First-principles data

| compound | system | experiment | theory | electron effective mass m* [m_0] |
|---|---|---|---|---|
| wurtzite boron phosphide | P = 8 GPa | BP (zincblende, F-43m) at ambient pressure: electron mass 0.67 m_e (300 K) | PBEsol | 0.33 |